Simulation summary

Crystal & Space group & Case & Theory & a$_{iso}$(¹⁴N) [MHz] & Axial part b of the ¹⁴N hyperfine interaction (A∥ = a$_{iso}$ + 2b) [MHz] & e²Qq/h (¹⁴N) [MHz] & Spin-up minus spin-down electron count in the atom's Voronoi cell [electrons] \\
\hline
wurtzite AlN & P63mc & Ca on Al's site next to Si on Al's site, charge +1, spin 1/2, about C1 symmetry, nucleus: N with 4 Al at 1.86 to 1.91 Å, 2.79 Å from the atom with the most spin & DD-PBE0 on HSE06 geometries & 3.66 & 3.52 & -0.10 & 0.061 \\